We ran rev-vdW-DF2//r²SCAN+rVV10 on HNMe2 adsorbed on fluorinated bixbyite Y2O3(111), with 9.3 F per nm² (coverage 0.52 per nm², intact) (remark: not checked against measurements; one of several forms of this termination) and found that its adsorption energy (negative if bound) is -1.04 eV.

We ran DFT-r2SCAN on an O atom (bonded to 1 In, 1 Ga and 1 Zn at 1.78 to 2.09 Å) in amorphous In-Ga-Zn oxide (In:Ga:Zn = 2:3:1) (defect-free, quenched sample 8) (remark: such values missed their lab check; a learned potential made the glass) and found that its ¹⁷O quadrupole coupling constant (C_Q) is 4.18 MHz and its quadrupolar asymmetry parameter η$_Q$ is 0.46.

We ran DFT-HSE06 on an O atom (bonded to 2 Hf at 2.01 to 2.28 Å and 1 Zr at 2.09 Å; 3.2 Å from the defect's centre; 2.9 Å into the orthorhombic Hf0.5Zr0.5O2 from the interface) at an O vacancy (charge -2; 4.5 Å into the orthorhombic Hf0.5Zr0.5O2 from the interface) in a stack of o-Hf$_{0.5}$Zr$_{0.5}$O$_2$(100) on a-SiO$_2$ (remark: one small model of the interface; the alloy is an ordered stand-in) and found that its q$_{IAO}$(O) in the ground state is -0.76 e.

When zinc oxide (space group P6$_3$mc, No. 186) (wurtzite structure, in compression along [2-1-10], other stresses relaxed) is calculated with DFT-r2SCAN (remark: past the first instability in r2SCAN), the ε$_{trans}$ (⊥ load, ⊥ [0001]) at ε$_{axial}$ = −14% is 5.6 %, the ε$_{trans}$ (⊥ load, ⊥ [0001]) at ε$_{axial}$ = −16% is 6.2 %, the ε$_{trans}$ (⊥ load, ⊥ [0001]) at ε$_{axial}$ = −18% is 6.9 %, the ε$_{trans}$ (⊥ load, ⊥ [0001]) at ε$_{axial}$ = −20% is 7.6 %, the ε$_{trans}$ (⊥ load, ⊥ [0001]) at ε$_{axial}$ = −22% is 8.1 % and the ε$_{trans}$ (⊥ load, ⊥ [0001]) at ε$_{axial}$ = −24% is 8.6 %.

We ran DFT-HSE06 on a Ca atom occupying a Zr lattice site next to an O-site vacancy in m-zirconium dioxide (in its lowest form at each charge) (remark: the supercell may bias an open shell's anisotropy; not checked against measurements) and found that its gradient of formation energy against tensile biaxial strain, (001) plane, charge -1, p-type limit (E$_F$ at VBM) is -103 meV/% and its linear coefficient of E$_f$(ε) for uniaxial stress in the [100] direction, ε > 0 in tension, charge state -1, ε$_F$ at the VBM is -70 meV/%.

We ran optB88-vdW on rev-vdW-DF2 geometries on an ordered monolayer of the phosphonic acid C10H6F17O3P (R-PO(OH)2 → RPO3H* + H*, R = 1H,1H,2H,2H-perfluorodecyl, H* on a surface anion) on adsorbate-free MgO(100) (remark: this kind of calculation missed its lab check; at one density or more, protons moved, so the layer isn't quite the equation's product; at one density or more, the molecules pull a cation off the surface, and may etch it) and found that its most stable coverage by energy per molecule (among 2.84, 3.25 and 3.79) is 3.79 molecules/nm².

We ran optB88-vdW//rev-vdW-DF2 on the reaction Al(dmap)Cl* → Al(dmap)* + Cl* on Al/Cu-terminated η2-CuAl(001) (axes b < c < a) (dmap: 1-dimethylamino-2-propoxide) (remark: this method puts whole depositions too far uphill) and found that its reaction energy for separately adsorbed reactants and products is 0.16 eV.

When the reaction Ti(N(CH3)2)2Cl2* → Ti(N(CH3)2)Cl2* + N(CH3)2* on Al-terminated Al3Ti(110) precovered with 8.6 Cl per nm² (1.4 nm² cell) is calculated with rev-vdW-DF2 (remark: this method missed its lab check on clean surfaces' barriers; the surface itself rearranges; the program warned about an electronic state; may include a further rebuilding of the surface; the layer is metastable; only an estimate, as no saddle converged), the barrier height from the adsorbed reactant to the transition state is 3.49 eV and the TS energy vs. gas-phase reactant is 2.86 eV.

When Al(CH$_3$)$_2$ClF* dissociation to Al(CH$_3$)$_2$F* + Cl* on the (110) face of Al-terminated D0₂₃ (ZrAl3-type) ZrAl$_3$ is calculated with optB88-vdW//rev-vdW-DF2 (remark: the same calculation in rev-vdW-DF2 missed its lab check; the barrier may be too low, as DFT didn't follow the whole path), the barrier height from the adsorbed reactant to the transition state is 0.56 eV.

When Cu_4 on clean Ge(100)-p(2×2) with buckled dimers (lowest form found, unreacted with the surface) is calculated with DFT-PBEsol (remark: the same calculation in r2SCAN+rVV10 missed its lab check; may include a change of the surface itself; an atom lies within the surface; includes a change of depth between the clusters), the fragmentation energy into adsorbed clusters of 2 and 2 atoms is -0.78 eV.

When an O atom (bonded to 2 In and 2 Zn at 1.97 to 2.21 Å) in a-InGaZnO (In:Ga:Zn = 3:2:1) (defect-free, quenched sample 3) is calculated with DFT-r2SCAN (remark: such values missed their lab check; a learned potential made the glass), the ¹⁷O quadrupole coupling constant (C_Q) is 2.96 MHz and the quadrupolar asymmetry parameter η$_Q$ is 0.89.

We ran r²SCAN ΔSCF on r²SCAN+rVV10 geometries on an F atom (in F3S; bonded to S; F-S 1.56 Å; one of 2 alike) of reacted SF4 (split into F3S (on O) and F (on Al)) on clean α-Al$_2$O$_3$(0001) (coverage 0.73 per nm²) (remark: its lab check passed, but had no case like this; other products may be lower; less sure, as electrons probably drifted into a level that the hole pulls down) and found that its F 1s binding energy (referenced to the vacuum level of the adsorbate-free surface, calibrated to one measured line) is 693.04 eV.